First-principles data

r2SCAN+rVV10 gives KFeO(TeO₃) [#143] a formation energy of -1.48 eV per atom.
DFT-r2SCAN predicts that Rb₂AuSn [#121] has a formation energy of -0.28 eV per atom.
r2SCAN+rVV10 gives TlF [#220] a formation energy of -1.71 eV per atom. When TlF (Pbcm) is measured, the formation enthalpy is -324.6 kJ/mol (298 K).
DFT-r2SCAN gives EuPtAl [#62] a formation energy of -1.02 eV per atom.
DFT-r2SCAN gives Sc₇Zr₂Cl₁₁ [#38] a formation energy of -1.74 eV per atom.
r2SCAN+U predicts that Co2Sc3F15 [Pmm2] has a formation energy of -3.39 eV per atom.
DFT-r2SCAN gives Y₃Np₂Au₂In₄ [#55] a formation energy of -0.67 eV per atom.
HSEsol gives RbZn₃ScS₅ [#160] a formation energy of -1.35 eV per atom.
DFT-PBE gives Zr₇B₁₀S₂ [#187] a formation energy of -1.13 eV per atom.
DFT-r2SCAN gives SnPS₃ [#7] a formation energy of -0.41 eV per atom.
DFT-HSE06 gives LiBiS₂ [#166] a formation energy of -0.77 eV per atom.
DFT-r2SCAN predicts that Na₃SbS₄ [#161] has a formation energy of -0.94 eV per atom.
r2SCAN+U+rVV10 predicts that BeWCl₅ [#12] has a formation energy of -1.26 eV per atom.
DFT-r2SCAN predicts that K₂CoH₅ [#107] has a formation energy of -0.14 eV per atom.
DFT-r2SCAN predicts that Cs2CuSb [P42/m] has a formation energy of -0.39 eV per atom.
r2SCAN+U gives CaCrF₄ [#124] a formation energy of -3.36 eV per atom.
DFT-r2SCAN predicts that Sr2NbMoO6 [P4/mcc] has a formation energy of -2.91 eV per atom.
DFT-r2SCAN gives Sc₂NiC₂ [#127] a formation energy of -0.41 eV per atom.
DFT-r2SCAN gives MnCuSn [#129] a formation energy of -0.03 eV per atom.
DFT-r2SCAN gives BaCoN [P63/mmc] a formation energy of -0.54 eV per atom.
DFT-PBE gives LiCoPO4 [Cmcm] a formation energy of -1.84 eV per atom.
HSEsol gives CsNbI₄Cl₂ [#5] a formation energy of -1.08 eV per atom.
DFT-PBE predicts that TiOBr [#59] has a formation energy of -2.14 eV per atom.
DFT-r2SCAN predicts that CaO [P42/mnm] has a formation energy of -3.00 eV per atom. As measured, CaO (cubic, Fm-3m) has a formation enthalpy of -3.291 eV/atom (298 K).
r2SCAN+rVV10 predicts that Cs₂GeXeF₆ [#139] has a formation energy of -2.74 eV per atom.
r2SCAN+U predicts that FeTiO₃ [#8] has a formation energy of -2.51 eV per atom. Experimentally, FeTiO3 (ilmenite, R-3) has a formation enthalpy of -1233.3 kJ/mol, or -2.5564 eV/atom (298 K).
DFT-r2SCAN gives Th₂Fe₁₁Co₆ [#166] a formation energy of -0.06 eV per atom.
r2SCAN+U+rVV10 predicts that NiCrOF5 [Pc] has a formation energy of -2.26 eV per atom.
r2SCAN+rVV10 gives Na₂Ba₂OTe₂ [#49] a formation energy of -1.84 eV per atom.
DFT-r2SCAN predicts that LaMg₂Ag [#216] has a formation energy of -0.19 eV per atom.
DFT-r2SCAN predicts that K₉(CN₂)₄(N₃) [#1] has a formation energy of -0.50 eV per atom.
r2SCAN+rVV10 predicts that NaNiHF₂ [#123] has a formation energy of -1.73 eV per atom.